Formula  Case  Functional  Remark  Lower limit of log10 of the uptake rate on TiN(100) over that on SiO₂ at 250 °C  Lower limit of log10 of the uptake rate on TiN(100) over that on SiO₂ at 350 °C  log10(r_TiN(100)/r_SiO₂) upper bound (250 °C)  log10(r_TiN(100)/r_SiO₂) upper bound (350 °C)
clean TiN(100) vs. a-SiO₂ with 4.1 OH/nm²  initial uptake of (1-ethyl-1,4-cyclohexadiene)(ethylbenzene)ruthenium after the inhibitor 3-hexyne (100 Pa; a full layer wherever it stays), precursor at 10 Pa  transition-state theory on optB88-vdW//r²SCAN+rVV10 (no better than guessing on published processes)  r2SCAN+rVV10 missed its lab check on sticking probabilities; first steps on ideal surfaces, not a film's selectivity; one patch of a glass that a learned potential made; the limits are for a further step that takes 1 s or no time; the reference surface relaxed to a lower form; the slab has a lower form; this approach missed its lab check on selectivity; uptake on SiO2 is rough; uptake on TiN(100) may be too low  -36.6  -31.5  -32.0  -25.7